We ran r2SCAN+rVV10 on a free-standing (-111) film of 5 cation layers cut from monoclinic (P21/c) Hf0.5Zr0.5O2 (Hf and Zr in alternate planes, with 2 H2O taken up on each face per 44 Å² cell) (remark: not checked against measurements) and found that its energy relative to the bulk monoclinic (P21/c) phase and free H2O at 0 K is 92.3 meV per cation. We ran LDA on r2SCAN+rVV10 geometries on a free-standing (112) slab of tetragonal (P42/nmc) ZrO2 with 8 cation layers (Miller indices referred to a 3.6 × 3.6 × 5.2 Å cell, 2 H2O adsorbed per 37 Å² surface cell on each side) (remark: not checked against measurements; it may have no barrier to the lower form; only metastable) and found that its energy relative to the bulk monoclinic (P21/c) phase and free H2O at 0 K is 78.3 meV per cation. When a free-standing HfO2 slab (parent phase: monoclinic P21/c, orientation: (100), cation layers: 6) (double-sided H2O adsorption, 2 per side per 27 Å² cell) is calculated with one-shot HSE06 on r2SCAN+rVV10 orbitals and geometries (remark: not checked against measurements), the energy relative to the bulk monoclinic (P21/c) phase and free H2O at 0 K is -1.1 meV per cation.